Computed values

GeV3O9 (P4/ncc) by r2SCAN+U => volume 14.0 Å³/atom
PdSO3 (C2/m) by r2SCAN+rVV10 => static permittivity that screens a point charge 7.4
Pd7InGe2 (I4/mmm), (001)-oriented surface by RPA, on RPBE's structures => adsorption energy of OH in the RPA 0.18 eV
Cu7Au (Fm-3m), (111)-oriented surface by r2SCAN meta-GGA => surface energy 1.41 J/m2
Cu7Au5 (C2/m) by r2SCAN meta-GGA => density 14.01 g/cm³, energy above competing phases 19 meV/atom, cohesive energy 3.73 eV/atom, states at Fermi level 0.26 per eV per atom
HfZr2N4 (Pnma), (100)-oriented surface by r2SCAN meta-GGA => surface energy 1.44 J/m2
Rb2Cd3SnP4 (P-3m1) by HSE06+D3 => energy of formation -0.34 eV/atom
trigonal iron phosphate by r2SCAN+U => net moment 0.00 μB/atom
ScMo2O6 (P21/c) by HSE06 hybrid DFT => volume 11.3 Å³/atom
Ca2Bi2O5 (P-1) by r2SCAN meta-GGA => volume 16.6 Å³/atom
Bi2Ge2Te5 (P-3m1) by HSE06+D3 => volume 29.0 Å³/atom
AgMo6S8 (R-3) by r2SCAN meta-GGA => bulk modulus 81 GPa
HfZr5N6 (C2/m) by r2SCAN meta-GGA => elongation of the equilibrium shape 1, flatness of the equilibrium shape 1, mean surface energy of the equilibrium shape 1.58 J/m², formation energy of a 5 nm particle -1.755 eV per atom, sphericity of the equilibrium shape 0.81
half-Heusler lanthanum platinum bismuthide by r2SCAN+rVV10 => net moment 0.00 μB/atom
CdAsP (I212121), V_Cd⁰, Cd-rich regime by r2SCAN meta-GGA => defect formation energy 2.53 eV
La23PdAl72 (P-6m2) by r2SCAN meta-GGA => net moment 0.00 μB/atom